First-principles data

tetragonal MoZn3 (P4/mmm) / HSE06 / mean atomic volume 14.7 Å3/atom
cubic Ta2WRh (Fm-3m) / LDA / mean atomic volume 15.8 Å3/atom